Simulation summary

Task: estimate the r2SCAN+SOC result for RhYLiSb (F4̄3m, no. 216).
Answer: electron effective mass 0.38 m₀